ScMgIn (space group No. 189) / DFT-r2SCAN / absorption of a small sphere in water (400 to 700 nm) 19 μm²/μm³ / absorption of a small sphere in water (700 to 1350 nm) 3.8 μm²/μm³
RbEuTe2O8 (space group C2/c) / DFT-r2SCAN / nearest neighbours (Te–O) 1.84 Å / nearest neighbours (Eu–O) 2.24 Å / nearest neighbours (Rb–O) 2.86 Å